First-principles data

Formula; Symmetry; Theory; Result
BiFeO₃; Pm; r²SCAN+U shifted to the HSE06 gap; "direct optical absorption onset E_onset at 1 μm⁻¹ 3.66 eV; calculated absorption threshold measured from the band-gap energy 0.57 eV; direct optical absorption onset E_onset at 10 μm⁻¹ 3.93 eV; direct absorption coefficient at 589 nm 0.00 per μm; maximum theoretical PV efficiency for a 0.5-micrometer-thick absorber (direct absorption only) 0.6 %"
Ru₂HfGa; P4/mmm; DFT-r2SCAN; average volume per atom 15 Å³/atom
Ca2Mg5Zn2Al; P4/mbm; DFT-r2SCAN; average volume per atom 23 Å³/atom
ordered Cs₀.₅Na₁.₅U₂MoO₁₀; P-1; DFT-r2SCAN; average volume per atom 16 Å³/atom
YRhZn; P-62m; DFT-r2SCAN; "spectral extent of optical hyperbolicity 0.00 eV; mean imaginary part of the interband dielectric function from 800 to 2500 nm 43"
V3Cr3Ga2; Pmm2; DFT-r2SCAN; log-log slope of magnetic moment versus volume 2.76
LaRh₂As; Cmcm; DFT-r2SCAN; "Bader volume averaged over La sites 20.7 Å³; Bader volume averaged over Rh sites 19.9 Å³; Bader volume averaged over As sites 17.2 Å³"
Pd2Pt7GaSb2; Cmmm; DFT-r2SCAN; "colour parameter L* 83; CIELAB a* 0.00; CIELAB yellow-blue coordinate b* 1; CIELAB chroma C* 1"